First-principles data

compound, space group, theory, remark, Pugh ratio (K/G), v_l [km/s], shear-wave speed c_s [km/s], average sound velocity [km/s], Debye temperature (Θ_D) [K], minimal lattice thermal conductivity (k_min) [W m⁻¹ K⁻¹]
Ag6GaMg, P4/mmm, r²SCAN, "metallic, and in good metals electrons carry most of the heat", 3.56, 3.80, 1.72, 1.93, 223, 0.60
Cd4MgTe5, I-4m2, r²SCAN+rVV10, -, 3.08, 3.33, 1.58, 1.78, 163, 0.34
AgBiCo2F8, Cmmm, r²SCAN+U, -, 5.26, 4.25, 1.66, 1.88, 229, 0.71
B4MgRu3, Cmcm, r²SCAN, "metallic, and in good metals electrons carry most of the heat", 1.79, 7.72, 4.37, 4.86, 665, 1.9
C17H13CuN3O6, C2, r²SCAN+rVV10, -, 2.06, 4.53, 2.46, 2.74, 387, 1.2
Mo3Te3Tl, P6_3/m, r²SCAN+rVV10, "metallic, and in good metals electrons carry most of the heat", 1.72, 3.09, 1.77, 1.96, 198, 0.42
Co3CuNi2S8, R3m, r²SCAN, "metallic, and in good metals electrons carry most of the heat", 2.21, 6.00, 3.19, 3.56, 432, 1.1
CeScSi-type GdGeTi, -, r²SCAN, "metallic, and in good metals electrons carry most of the heat", 1.55, 4.79, 2.82, 3.13, 335, 0.75
SmAgPb, P63mc, r²SCAN, "metallic, and in good metals electrons carry most of the heat", 1.79, 3.47, 1.96, 2.18, 220, 0.47
CaGeO5Si, C2/c, r²SCAN, -, 2.29, 7.65, 4.02, 4.49, 605, 1.8
Ca2Ir2Sn, Immm, r²SCAN, "metallic, and in good metals electrons carry most of the heat", 2.29, 4.15, 2.18, 2.44, 258, 0.60
O6ScY3, Ia-3, r²SCAN, -, 2.21, 7.17, 3.81, 4.25, 523, 1.4
KCr(C2O4)2·2H2O, C2/m, r²SCAN+U, -, 1.83, 4.22, 2.37, 2.64, 346, 0.97
NbRuP, Pnma, r²SCAN, "metallic, and in good metals electrons carry most of the heat", 2.15, 7.00, 3.75, 4.19, 517, 1.4
NbO8Sb3, Pc, r²SCAN, -, 1.40, 5.40, 3.26, 3.61, 453, 1.2
Ba3Bi3In, Cmce, r²SCAN+rVV10, -, 2.11, 2.75, 1.48, 1.65, 142, 0.26